Simulation summary

crystal  space group  system  method  remark  result
a shorted capacitor of polar (Pca21) Hf0.5Zr0.5O2 (001) between W(110) electrodes  -  4 cation planes thick, ordered alloy, bcc W strained to fit the film, abrupt single-domain model, polarization counted from cubic fluorite, planes counted from the interface that the polarization points away from  r2SCAN+rVV10  not checked against measurements  out-of-plane polar cation-anion offset in cation plane 2 0.32 Å; out-of-plane polar cation-anion offset in cation plane 3 0.33 Å
W((CH3)3CN)2(N(CH3)2)2 adsorbed on Si-terminated tetragonal WSi2(112)  -  -  detailed balance with unit sticking on r2SCAN+rVV10//rev-vdW-DF2  the same calculation in rev-vdW-DF2 missed its lab check on binding energies  log10 of the desorption rate constant in s⁻¹ (200 °C) -9.5; log10 of the desorption rate constant in s⁻¹ (300 °C) -3.8; log10 of the desorption rate constant in s⁻¹ (400 °C) 0.1
O migration along the Σ5 (310)[001] symmetric tilt grain boundary in fcc Rh  -  -  r2SCAN meta-GGA  this method missed its lab check  energy of the substitutional O above the most stable state of O there 0.37 eV; energy of the interstitial O above the most stable state of O there 0.00 eV
zinc-blende AlAs  F-43m  Sr on Al's site, with the pure elements as reservoirs  HSE06 hybrid DFT  not checked against measurements  formation energy with Fermi level in mid gap 1.47 eV; most stable charge with Fermi level in mid gap -1 e; formation energy with Fermi level at valence band top (charge 0) 1.72 eV; formation energy with Fermi level at valence band top (charge -1) 2.51 eV
180°-twisted HfS2 bilayer with AbC AcB stacking  -  anion sites in capitals, lowest plane first, at a biaxial strain of +2%  rev-vdW-DF2  not checked against measurements  valence band maximum relative to the vacuum above -6.616 eV; conduction band minimum relative to the vacuum above -5.268 eV
Cu native-oxide surrogate, Cu2O(100) with 5.6 bridging OH per square nanometer  -  reaction EtOH → OEt* + H* (by O-H scission; EtOH = ethanol), 1.43 nm² periodic slab model  r2SCAN+rVV10  not checked against measurements  reaction energy (from the separated reactants to the adsorbed products, with the surface annealed) -0.84 eV
CO/CoSi2(111), clean surface, Si-Co-Si trilayer termination  -  associative (non-dissociative) adsorption at 0.91 nm⁻²  vdW-DF2  -  shortest bond from adsorbate C to surface Co 1.79 Å
the reaction cyclo[C(CH2CH3)(SiH3)CHCHCHCH]* → cyclo[C(CH2CH3)(SiH2)CHCHCHCH]* + H* on Ru/Si-terminated CsCl-type RuSi(110)  -  -  harmonic transition-state theory on RPBE//rev-vdW-DF2  it probably has a faster way to split  log10 of the forward rate constant in s⁻¹ (200 °C) 10.6; log10 of the forward rate constant in s⁻¹ (300 °C) 11.1; log10 of the forward rate constant in s⁻¹ (400 °C) 11.4; log10 of the backward rate constant in s⁻¹ (300 °C, per site at unit coverages) 10.4; log10 of the reaction probability per collision from the gas (300 °C) -3.6
gas-phase reaction Ir(allyl)(chd) → Ir(chd) + allyl  -  chd: 1,3-cyclohexadiene  ωB97M(2)//PBE0-D3(BJ)  not checked against measurements  bond dissociation enthalpy at 298 K 423.8 kJ/mol
gas-phase dissociative electron attachment e⁻ + SiH3(OSiMe3) → SiH2(OSiMe3) + H⁻  -  -  r2SCAN-D4//ωB97X-D3(BJ)  not checked against measurements  thermochemical threshold energy at 0 K 3.06 eV
monolayer of GeSe isostructural with SnS  -  biaxially strained by +1%, polar distortion removed, polar-phase cell retained  HSE06 on r2SCAN+rVV10 geometries  not checked against measurements  energy relative to the polar form 564.92 meV per 4-atom cell
Al0.75Sc0.25N (wurtzite), Y content 8.33% of cation sites  -  (0001)-oriented film at 0% biaxial strain, single Al32Sc12Y4N48 special quasirandom structure  r2SCAN meta-GGA  the same calculation in r2SCAN+rVV10 missed its lab check  electromechanical coupling kt² 16.7 %
NH3 adsorbed on a free monolayer of MoS2, with one top S in 16 missing  -  coverage 0.72 per nm², intact  r2SCAN+rVV10  -  shortest bond from adsorbate N to surface Mo 2.38 Å; shortest hydrogen bond (N-H···S, from the adsorbate's H to the acceptor) 2.45 Å; largest change in N-H bond length on adsorption 0.007 Å
neutral H atom interacting with a neutral B atom in vacuum  -  energies in the center-of-mass system, collision at zero impact parameter, lowest state found  scalar-relativistic Hartree-Fock  not checked against measurements  distance of closest approach (at 1000 eV) 0.0550 Å
single Fe atom on free-standing graphene with a divacancy co-doped by N and O alternating over its 4 rim sites  -  adsorption configuration, supercell of 70 atoms excluding the adatom  r2SCAN+rVV10  -  work function (on the atom's side) 3.75 eV
WOF3* → WOF2* + F* on W(110)  -  -  optB88-vdW//rev-vdW-DF2  this method puts whole depositions too far uphill  reaction energy (each species adsorbed separately) 0.15 eV
pair of substitutional O atoms on adjacent top and bottom Se sites in freestanding monolayer 2H-WSe2  -  -  dielectric-dependent range-separated hybrid r2SCAN  -  most stable charge with Fermi level in mid gap 0.00 e; only stable charge 0.00 e
a-In–Ga–Zn–O with cation ratio In:Ga:Zn = 1:2:1  -  O atom (bonded to 2 Ga and 1 Zn; 2.75 Å from the defect) at interstitial H (charge +1; as a hydroxyl; nearest metals Zn at 2.5 Å, Zn at 2.5 Å, Zn at 2.5 Å, Ga at 3.2 Å and Ga at 3.2 Å)  r2SCAN meta-GGA  such values missed their lab check; a learned potential made the glass  quadrupole coupling C_Q of ¹⁷O 5.14 MHz; field-gradient asymmetry η 0.59
(2×1)-reconstructed Si0.5Ge0.5(100) surface with each dimer atom terminated by one hydrogen atom  -  etch step (*Ge)(*GeH)(*Si)Si(OH) + H2O(g) + H2O(g) → (*Ge)(*GeH)Si(OH)2 + *SiH + H2O(g) (H2O breaking the Si-Si back bond, with a second H2O as the proton's relay), central Si, starting bonds to O/Si/Ge/Ge = 1.66/2.36/2.41/2.47 Å, dissociation of the 2.36 Å bond, 1.22 nm² per cell  transition-state theory on rev-vdW-DF2//r2SCAN+rVV10  r2SCAN+rVV10 missed its lab check on barriers; one random arrangement of the alloy  log10 of the rate constant of crossing the barrier in s⁻¹ (from the adsorbed state, 25 °C) -11.8; log10 of the rate constant of crossing the barrier in s⁻¹ (from the adsorbed state, 250 °C) -2.2; log10 of the rate constant of crossing the barrier in s⁻¹ (from the adsorbed state, 600 °C) 2.9
the gas-phase dissociation RuF2(CO)2⁻ → RuF(CO)2 + F⁻  -  -  ωB97M-V//ωB97X-D3(BJ)  not checked against measurements  dissociation energy at 0 K 3.22 eV
amorphous In-Ga-Zn oxide (In:Ga:Zn = 4:2:3)  -  In atom (bonded to 5 O at 2.08 to 2.23 Å), defect-free, quenched sample 2  HSE06 on r2SCAN geometries  such values missed their lab check, which had only other elements; a learned potential made the glass  quadrupole coupling C_Q of ¹¹⁵In -97 MHz
gas-phase reaction Al(acac)(CH3)2 → Al(acac)(CH3) + CH3  -  acac: acetylacetonate  r2SCAN+rVV10//PBE0-D3(BJ)  not checked against measurements  reaction enthalpy at 298 K 307.6 kJ/mol
corundum (Al2O3)  -  phosphorus atom occupying an oxygen lattice site (P_{O}), total magnetic moment 0 μB for q = +5 and 1 μB for q = +4  DD-r2SCAN  it has rearranged away from the named sites; an unsure charge correction; such values missed their lab check  emission width at 0 K (electron capture at charge +5) 0.72 eV; emission width at 0 K (hole capture at charge +4) 0.76 eV
gas-phase dissociative ionization e⁻ + Co(OMe)2 → Co(OMe)⁺ + OCH3 + 2 e⁻  -  -  PBE0-D3(BJ)//ωB97X-D3(BJ)  not checked against measurements  thermochemical threshold energy at 0 K 11.29 eV